First-principles data

Compound  Functional  Shortest adatom–Mo bond length at the global-minimum site [Å]  Adatom z coordinate at its ground-state site, with the clean surface's topmost atom at z = 0 [Å]  q_Bader at the most stable adsorption site [e]  Magnitude of the Hirshfeld atomic spin population N↑ − N↓ of the adatom at the minimum-energy site [μ_B]
lone Ni atom adsorbed on Mo(110) with both in-plane lattice constants expanded by 1.5%  r2SCAN+rVV10  2.38  1.71  -0.42  0.00
one boron atom adsorbed on the bare (001) face of β-phase Mo2N  rev-vdW-DF2  2.14  0.31  -0.78  0.00